Computed values

| crystal | symmetry | method | remark | energy of mixing from BiI3 and SbI3 in the R-3 structure [meV/atom] |
|---|---|---|---|---|
| BiSb<sub>3</sub>I<sub>12</sub> | R3 | HSE06 | doubtful: it includes the strain energy of another functional's geometry | 0.492 |